| crystal | case | functional | binding energy of the Ir 4f7/2 photoemission line (zero at the Fermi level, calibrated using one measured line) [eV] | Ir 4f7/2 binding energy shift relative to the substrate peak [eV] |
|---|---|---|---|---|
| clean (111) surface of iridium | surface Ir atom (bonded to 9 Ir, and to N of the adsorbate; 0.1 Å above the adsorbate-free surface's top heavy atom; one of 3 alike) beside adsorbed atomic N, at a coverage of 0.98/nm² | RPBE ΔSCF on r2SCAN+rVV10 geometries | 60.74 | -0.06 |